First-principles data

Crystal, Space group, Method, Volume [Å³ per atom]
K2NbSe3, C2/m, r²SCAN+rVV10, 27.2
BaCa2O3, C2/m, r2SCAN, 16.2
TiV4As3, Pnma, PBEsol, 14.1
SnRu2Se4, P63/mmc, r²SCAN+rVV10, 20.6
BaCr2Te4, Pmmn, r2SCAN, 32.8
Ba2RuO6, Amm2, r2SCAN, 14.9
SrTiNb2N5, P21/m, r2SCAN, 13.2
ordered Ti3Ga0.5Al0.5, Fm-3m, r2SCAN, 16.4
LiYVO4, Pbcm, r²SCAN+U, 11.0
Sr2Mg3ZnP4, P-3m1, LAK, 22.8
Sr2MnS3, Pnma, r2SCAN, 24.1
SrCu2Sn2Bi4, P2/m, r2SCAN, 28.1
Sr2Sc2O5, Cmcm, r2SCAN, 13.8
BiGaO2, P21, r²SCAN+rVV10, 15.3
AlCrO4F, Cmc21, r²SCAN+rVV10, 13.2
NiSc3O6, P-3m1, r²SCAN+U, 11.9